DFT results

According to r2SCAN with half a core hole, an O atom (of a hydroxyl; neighbours In at 2.19 Å (which has 6 O), In at 2.21 Å (6 O), In at 2.26 Å (6 O); H at 1.021 Å; 1.02 Å from the defect) at interstitial H (charge +1; as a hydroxyl; nearest metals Ga at 2.5 Å, Ga at 2.6 Å, In at 2.6 Å, In at 2.7 Å and In at 2.7 Å) in InGaZnO4 quenched into the amorphous state at 3 K ps⁻¹ (remark: such values missed their lab check; a learned potential made the glass) has a ΔE_onset (O K-edge XAS, relative to the same atom without the defect) of 1.50 eV and an O K-edge XANES centroid shift (same atom, with defect minus without) of 1.71 eV.